With MACE-MPA-0 (machine-learned potential), we obtain for neutral interstitial In in chalcopyrite CuInSe2 (space group I-42d, No. 122) (vs. pure elements, 32 atoms/cell) a formation energy of 2.21 eV.
With DFT-PBEsol, we obtain for a neutral S antisite on the Si site in ZrSiS (space group P4/nmm, No. 129) (vs. pure elements, 24 atoms/cell) a formation energy of 0.45 eV.
Calculations on a neutral Ti vacancy defect (site 1 of 2) in TiWN2 (space group Cm, No. 8) (vs. pure elements, 24 atoms/cell) with vdW-DF-C09 (remark: doubtful: it includes the strain energy of another functional's geometry) yield a formation energy of 4.18 eV.
Calculations on neutral interstitial Zn in Mg3ZnO4 (space group P-6m2, No. 187) (vs. pure elements, 32 atoms/cell) with MACE-MPA-0 (machine-learned potential) yield a formation energy of 4.92 eV.
With DFT (r2SCAN), we obtain for a neutral S vacancy defect in HP3-SiS2 (24-atom host supercell, S-rich regime) a formation energy of 2.55 eV.
Calculations on a neutral B vacancy in BN (space group I-4m2) (under -2% of biaxial strain in the (001) plane, 32-atom cell, N-rich) with DFT-PBE yield a formation energy of 5.39 eV.
Calculations on a neutral Sc vacancy in ScTaC2 (space group R-3m) (28-atom cell, from the pure elements) with DFT-PBEsol yield a formation energy of 8.10 eV.
With MACE-MPA-0 (machine-learned potential), we obtain for a neutral Se antisite on the Te site (site 1 of 3) in Pt3Te5Se (space group R3, No. 146) (vs. pure elements, 36 atoms/cell) a formation energy of 0.17 eV.
Calculations on a neutral Au vacancy defect in B2 MgAu (space group Pm-3m, No. 221) (32-atom host supercell, Mg-rich regime) with SevenNet-l3i5 (machine-learned potential) yield a formation energy of -0.26 eV.
Calculations on a neutral Hf vacancy defect (next to 6 N) in Hf2TiCN2 (space group P3m1, No. 156) (vs. pure elements, 24 atoms/cell) with DFT-PBE yield a formation energy of 3.03 eV.
Calculations on a neutral O vacancy defect (site 4 of 4) in Hf2SnSiO8 (space group Cmm2, No. 35) (vs. pure elements, 24 atoms/cell) with WC (remark: doubtful: it includes the strain energy of another functional's geometry) yield a formation energy of 4.10 eV.
Calculations on the neutral vacancy (site 2 of 2) in 2H graphite (C) (in-plane strain: +3% biaxial, plane: (0001), cell size: 48 atoms, μi = μi(pure element)) with SevenNet-l3i5 (machine-learned potential) (remark: doubtful: it includes the strain energy of another functional's geometry) yield a formation energy of 6.76 eV.